When Nb2O5 (phase not stated) is measured, the formation enthalpy is -1903.3 kJ/mol.
Q: What does r2SCAN meta-GGA give for Nb2O5 (Pmmn)?
A: The ΔE_f is -2.88 eV per atom.

Task: estimate the PET-OMat-S (machine-learned potential) result for ordered TiTa0.5Nb0.5W2 (P2/m) (+1.5% uniaxial strain parallel to [100]).
Answer: volume per atom 16.7 Å³/atom

As measured, CdSe (P63mc) has a band gap of 1.7 eV (hexagonal).
Task: estimate the GW (G0W0 from PBE) result for hexagonal cadmium selenide.
Answer: computed band gap 1.15 eV

Task: estimate the HSE06@PBE result for CuAu-ordered GaAlN2 (P-4m2).
Answer: computed band gap 4.18 eV

Q: What does vdW-DF-cx give for calcite-type scandium borate ([0001]–[1-100] shear strain: +3.6%)?
A: The directionally averaged hole effective mass (harmonic mean) is 1.394 mₑ, the strain energy is 3.208 meV/atom and the shear stress component is 2.818 GPa.

Task: estimate the DFT (PBE) result for Sc2InN3 (Immm) (at 4 GPa).
Answer: lowest zone-centre optic mode frequency (negative when imaginary) 136.1 cm^-1, average high-frequency dielectric constant 9.447 and n_∞ (orientational average) 3.074

Task: estimate the DFT (PBEsol) result for GeSi4Sn (Imm2) (biaxially strained by -0.75% in the (001) plane).
Answer: longest Sn–X distance (X = first-shell neighbor) 2.544 Å and relative change in the (001) interplanar spacing 0.616 %

Q: What does LAK give for zircon-type hafnium orthosilicate?
A: The directionally averaged hole effective mass (harmonic mean) is 2.463 mₑ.

Q: What does DFT (PBE) give for FeHO2 (Cmcm) (initial space group Cmcm)?
A: The computed band gap is 0.00 eV.

Task: estimate the WC result for ordered InCl0.5Br0.5 (R-3m) (remark: doubtful).
Answer: electron band mass 0.24 mₑ

Q: What does SevenNet-l3i5 (machine-learned potential) give for MoO8V3 (C2/m) (biaxially strained by +0.75% in the (001) plane)?
A: The strain energy is 3.403 meV/atom and the average in-plane stress (tensile positive) is 0.605 GPa.

Task: estimate the DFT-LDA result for fluorite-type nickel disilicide.
Answer: lowest zone-centre optic mode frequency (negative when imaginary) 319.2 cm^-1

Q: What does MACE-MPA-0 (machine-learned potential) give for ordered NaTa0.5Nb0.5O3 (C2/c)?
A: The lowest zone-centre optic mode frequency (negative when imaginary) is 24.19 cm^-1.

Task: estimate the r2SCAN meta-GGA result for SnSiO4 (P21) (+1.2% uniaxial strain along [100]).
Answer: strain energy 0.044 meV/atom and axial stress under uniaxial loading (tensile positive) 0.345 GPa

Task: estimate the PET-OMat-S (machine-learned potential) result for ordered SrHf0.5Ti0.5O3 (P4/mmm) (P4/mmm atomic arrangement with 33% mixed pairs).
Answer: ΔE relative to the Fm-3m configuration 10.21 meV/atom

Task: estimate the PET-OMAD-S (machine-learned potential) result for CGePbSi (P3m1) (biaxially strained by -3.6% in the (0001) plane).
Answer: strain energy 30.25 meV/atom and average in-plane stress (tensile positive) -7.185 GPa

Task: estimate the DFT (PBE) result for ordered Hf0.25Zr0.75O2 (P-4m2) (biaxially strained by +0.75% in the (100) plane).
Answer: strain energy 0.787 meV/atom and average in-plane stress (tensile positive) 1.758 GPa

Task: estimate the DFT-LDA result for HgPbTe2 (R-3m) (pressurized to 3 GPa).
Answer: density of states within about 0.2 eV of the Fermi energy 0.358 states/eV per atom and average band velocity magnitude at E_F 7.276 10⁵ m/s

Q: What does r2SCAN meta-GGA give for Mn6ScSn6 (P6/mmm) (remark: doubtful: it includes the strain energy of another functional's geometry)?
A: The ΔE_f is -0.15 eV per atom.

Task: estimate the DFT-LDA result for S8VW3 (P-6m2) (biaxially strained by -2.25% in the (0001) plane).
Answer: computed band gap 0.00 eV

Task: estimate the DFT (PBEsol) result for CdCr6Ge (Pm-3).
Answer: volume per atom 12.4 Å³/atom

Task: estimate the SevenNet-0+D3(BJ) (machine-learned potential) result for HfO6SnSr2 (I4/m) ([110] axis strained by +2%, remaining dimensions unchanged).
Answer: strain energy 4.157 meV/atom and axial stress under uniaxial loading (tensile positive) 4.796 GPa

Task: estimate the r²SCAN+rVV10 result for CaO4PbV (I4mm).
Answer: density of states within about 0.2 eV of the Fermi energy 0.228 states/eV per atom, electron spin polarization in an energy window around E_F 95.59 % and largest single-site spin moment (m_max) 1.009 Bohr magnetons

Task: estimate the PET-MAD-S 1.6 (machine-learned potential) result for PbSiSn2 (P-4m2).
Answer: lowest zone-centre optic mode frequency (negative when imaginary) 41.37 cm^-1

Task: estimate the DFT (PBE) result for a sheet of Bi4SeTe5 (+3.6% uniaxial strain in its plane, at right angles to a shortest lattice vector, other dimensions held).
Answer: valence band maximum below the vacuum level 5.39 eV

Task: estimate the DFT (PBE) result for LaYSc2O6 (P-3m1) (+1.8% shear strain between [11-20] and [0001]).
Answer: computed band gap 3.27 eV

Q: What does PET-OMAD-S+D3(BJ) (machine-learned potential) give for In2ScN3 (Cmc21)?
A: The bulk modulus B_0 is 144 GPa.

Task: estimate the SevenNet-0 (machine-learned potential) result for Pu2C3-type yttrium sesquicarbide.
Answer: volume per atom 14.1 Å³/atom

Task: estimate the PET-OMAD-S (machine-learned potential) result for InO3Sc (R3c) (biaxially strained by +1% in the (0001) plane).
Answer: strain energy 2.117 meV/atom and average in-plane stress (tensile positive) 2.903 GPa

Q: What does DFT (PBEsol) give for Mg3P4Sb2 (P-43m)?
A: The volume per atom is 25.2 Å³/atom.

Task: estimate the rev-vdW-DF2 result for NbS2Te2W (P-6m2).
Answer: volume per atom 22.3 Å³/atom

Task: estimate the MS2 result for HfIr2NbO8 (C2/m).
Answer: density of states within about 0.4 eV of the Fermi energy 0.279 states/eV per atom